Simulation summary

Compound	Space group	Case	Functional	Remark	Result
diamond cubic elemental silicon	-	Te–C defect pair (Te(Si)–C(Si)), charge +1, spin 1/2, about C3v symmetry, nucleus: Si with 4 Si at 2.36 Å, 9.24 Å from the atom with the most spin, mean of 3 alike	r²SCAN on HSE06 geometries	sensitive to the k-mesh	spin density integrated over the atom's Voronoi cell 0.003 electrons
Mo (molybdenum)	Im-3m, #229	interstitial-substitutional B-F pair, with F replacing Mo and displaced from the ideal lattice site,, supercell, N_sites = 108	r²SCAN	not checked against measurements; may include binding to the vacancy beside F; the interaction reaches far, so further shells and periodic images may matter	binding energy (most stable structure identified, positive for attraction and negative for repulsion) 1.971 eV
MoSi2	I4/mmm	Zr migration by the vacancy mechanism, on Mo's site, paired with a vacancy of Mo	r²SCAN	-	Bader charge of Zr in the lowest-energy configuration 1.19 e; μ(Zr) in the lowest-energy state 0 μB; relaxation volume Ω_rel of the lowest-energy state 5.1 Å³; shortest Zr–Si interatomic distance in the most stable configuration 2.64 angstrom; shortest Zr–Mo interatomic distance in the most stable configuration 3.21 angstrom
N on O's site near the interface of Al2O3 on GaN(0001)	-	1.1 Å into the amorphous Al2O3 from interface 1, the Ga face, (0001), of GaN against Al2O3, at a site bonded to 2 Al + 1 Ga	HSE06	one site in one model; one charge is only metastable; the glass itself may hold the carrier; includes a wider rearrangement of the stack; not converged with the cell's size; its depth differs with its charge; this method missed its lab check; includes rebonding	vertical CTL from q = +3 to q = +2 with respect to the GaN VBM 2.30 eV; lattice relaxation energy following the vertical +3 → +2 transition 2.36 eV; 1D configuration coordinate offset ΔQ, charge states +3/+2 12.4 amu^½ Å
As• defect bonded to one each of Al, Ga and In near the Al2O3/In0.5Ga0.5As(001) (As-terminated) interface	-	1.0 Å into the In0.5Ga0.5As from interface 2, the lower As-terminated (001) face of In0.5Ga0.5As against Al2O3, total charge 0, reaction: As-H → bare As + H on a nearby anion	HSE06	one path at one site in one model; may include a change elsewhere in the stack; more than one step, with one saddle converged; not checked against measurements	activation barrier in the forward direction 1.00 eV; Ea,rev 0.64 eV
A-type lanthanum sesquioxide	-	Ni atom occupying a La lattice site (Ni(La)), total magnetic moment 5 μB for q = +2 and 4 μB for q = +1	HSE06	the same atoms are lower as another defect; the spin is unsure; such energies were too low in their lab check	Eem for electron capture at q = +2 (vertical, if radiative) 3.34 eV
rutile tin(IV) oxide	-	N–Al defect pair (N(O)–Al(Sn)), charge -1, spin 1/2, about C2v symmetry, nucleus: Al with 5 O at 1.92 to 1.97 Å and 1 N at 2.03 Å, part of the defect, 2.03 Å from the atom with the most spin	HSE06	the isotropic part lacks core polarization	smallest-magnitude principal value of the ²⁷Al hyperfine tensor -23.1 MHz; principal ²⁷Al hyperfine coupling of second-largest magnitude -24.8 MHz; ²⁷Al principal hyperfine constant Aii (largest in magnitude) -24.9 MHz
solid Cu(C7H11N2)(C6H12) (C7H11N2 has SMILES CC([NH-])=CC1=NCCC1, C6H12 has SMILES C=CC(C)(C)C)	-	molecular P212121 phase with a 4-formula-unit primitive cell	rev-vdW-DF2	-	lowest optical phonon frequency at Γ 26 cm⁻¹
hydroxylated α-Al2O3(0001) (15.3 bridging OH/nm²)	-	surface O atom (bonded to H and 2 Al, and to Ti of the adsorbate; donating 2 H bonds to O; 0.2 Å above the adsorbate-free surface's top heavy atom) beside intact adsorbed Ti(OMe)4, surface concentration Γ = 0.73 nm⁻²	r²SCAN on r²SCAN+rVV10 geometries	-	ground-state QTAIM charge of O -1.48 e; atoms-in-molecules (AIM) charge on O with the core vacancy present and its charge counted -0.93 e
amorphous In-Zn-O with In:Zn = 2:1	-	O atom (bonded to 4 In; 3.55 Å from the defect) at interstitial H (charge -1; as H on metal; nearest metals In at 1.9 Å, In at 2.0 Å, Zn at 2.9 Å, In at 3.1 Å and In at 3.1 Å)	HSE06 on r²SCAN geometries	such values missed their lab check; a learned potential made the glass; usually not the lowest form at this charge; the sign means little, as η is near 1	¹⁷O quadrupolar coupling constant C_Q 0.72 MHz
aqueous conversion of [Zn(C4H13N3)(H2O)3]²⁺ (octahedral, singlet, ligand bound by 3 amine N) to [Zn(C4H13N3)(H2O)2]²⁺ (trigonal bipyramidal, singlet, ligand bound by 3 amine N)	-	balanced by liquid water; ligand, in any protonation state: diethylenetriamine	ωB97M-V/SMD//B3LYP-D4 with no outer waters	not checked against measurements	standard Gibbs energy change at 25 °C -10.1 kJ mol⁻¹
reaction AlH(CH3)2* → AlH(CH3)* + CH3* on Al-terminated RuAl(100) precovered with 1.9 dmbd per nm²	-	1.61 nm² cell, dmbd: 2,3-dimethylbutadiene	optB88-vdW//rev-vdW-DF2	the same calculation in rev-vdW-DF2 missed its lab check on clean surfaces' barriers	transition-state energy relative to the adsorbed reactant 0.86 eV; apparent activation barrier, referenced to the gas-phase reactant -0.94 eV
w-ZnS:Cd with Cd at 8.33% of cation sites	-	fully relaxed, single Zn44Cd4S48 SQS, single domain	LDA	not checked against measurements	piezoelectric coefficient e33 0.22 C m⁻²; piezoelectric coefficient e31 -0.18 C m⁻²; piezoelectric coefficient e15 -0.12 C m⁻²; substrate-clamped piezoelectric coefficient (e31,f) -0.25 C m⁻²
ordered ZnSe0.25S0.75	P-43m, #215	Al in an interstitial position (Al(i)), ordered alloy	r²SCAN with HSE06 band edges	a lower state may be missing; a further charge may be stable	most positive stable charge state 3 e; lowest stable net charge -1 e
amorphous InGaZnO_x (In/Ga/Zn molar ratio 10/1/1)	-	O atom (bonded to 3 In at 2.03 to 2.16 Å), defect-free, melt-quenched sample 6	HSE06 on r²SCAN geometries	such values missed their lab check; a learned potential made the glass	¹⁷O quadrupolar coupling constant C_Q 4.41 MHz
clean MgO(100) surface	-	ordered monolayer of the thiol C8H18S (R-SH → RS* + H*, R = octyl, H* on a surface anion), grafting density 3.79 molecules/nm², 1 per simulation cell	rev-vdW-DF2	protons moved, so the layer isn't quite the equation's product	number of tail bonds in the gauche conformation 0 per cell; average number of bonds to the surface 1 per molecule; adsorbate–substrate bond distance r(S–Mg) 2.83 angstrom
NbSi2 (niobium disilicide)	P6_222, #180	freestanding 0.78 nm thick membrane with (10-11) surface orientation, made, 20 atomic layers, symmetric Si termination, as-cut d12 = 0.67 Å to the subsurface Si layer, T = 300 K, I ∥ [1-210]	PBEsol + non-self-consistent spin-orbit coupling on rescaled r²SCAN geometries	not checked against measurements; partly reconstructed from the ideal cut	ballistic-limit G/W 1.77 G₀/nm; ballistic conductance per unit area 0.176 ×10¹⁵ S/m²; area-normalized ballistic conductance relative to bulk 0.488; σ/σ_bulk (same constant τ) 0.322
reaction SiIN(C(CH3)(NCH3))(CH3)* → Me-amd* + SiI* on Sc/Si-terminated ScSi(010) (axes c < a < b)	-	Me-amd: N,N'-dimethylacetamidinate	harmonic transition-state theory on RPBE//rev-vdW-DF2	the path may rise further; the barrier may be far too high, as the path may not begin at the reactant's lowest pose; only an estimate, as no saddle converged; further bonds break past the saddle	200 °C forward rate constant, log10(k/s⁻¹) -0.9; 300 °C forward rate constant, log10(k/s⁻¹) 1.4; 400 °C forward rate constant, log10(k/s⁻¹) 3.1; common logarithm of the rate constant of the back reaction in s⁻¹ per site, at 300 °C and unit coverages -15.3
unmodified β-Ga2O3(010) surface	-	ligand transfer O* + BF3 → O-BF2* + F*, which hands F to a top Ga atom (originally bonded to 3 O), cell area 1.37 nm²	rev-vdW-DF2//r²SCAN+rVV10	not checked against measurements; the surface is metastable, as it has a lower form	activation energy Ea, referenced to the adsorbed state 0.18 eV; TS energy relative to separated reactants -1.88 eV; reverse reaction barrier 0.57 eV
hydroxylated (001) surface of monoclinic ZrO2 with 7.5 bridging OH groups per nm²	-	band of the O-H stretch of OH bonded to Mo and two Zr (one mode per cell) at the reacting site after the step O-H* + MoO2Cl2 → O-MoO2Cl* + HCl, simulation cell of 1.1 nm²	PBEsol	not checked against measurements; the product may have lower forms; rough, from few k-points	absolute IR intensity A per cell (E ∥ surface, both directions summed) 150 km/mol
bilayer of GaSe-type GaInS2 (S-In-Ga-S from the bottom) on HfSe2 in AbC BccB stacking	-	sites labeled bottom to top, uppercase for anions and lowercase for cations, strained to the same lattice parameter	HSE06-D3(BJ) on r²SCAN+rVV10 geometries	not checked against measurements	potential step (top vacuum minus bottom vacuum) 357.6 mV
amorphous Ga-Zn oxide (Ga:Zn = 5:1)	-	Ga atom (with a share of the trapped electrons; neighbours O at 1.85, 1.87 and 1.89 Å; nearest metal Ga at 2.39 Å; 3.36 Å from the defect) at interstitial H (charge -1; as a hydroxyl; nearest metals Ga at 2.3 Å, Ga at 2.5 Å, Ga at 2.6 Å, Zn at 2.7 Å and Ga at 2.9 Å)	HSE06 on r²SCAN geometries	such values missed their lab check; a learned potential made the glass; metals trap two of the electrons	⁷¹Ga quadrupole coupling constant (C_Q) -19.4 MHz; EFG asymmetry parameter η 0.11
Si DB with Si_2O backbonding near the Al2O3/Si(001) interface	-	0.6 Å into the Si from interface 2, the lower (001) face of Si against Al2O3, total charge 0, reaction: Si-F + H2O → Si-OH + HF	r²SCAN+rVV10 + transition-state theory with a kT/h prefactor	one path at one site in one model; an end point may not be fully relaxed; not checked against measurements	log10 kf (kf in s⁻¹, ZPE-corrected) at 125 °C -11.1; log10 kf (kf in s⁻¹, ZPE-corrected) at 400 °C -1.1
gas-phase dissociation SbH2(NEt2) → SbH2 + NEt2	-	-	CCSD(T)//ωB97X-D3(BJ)	not checked against measurements	D_0 2.03 eV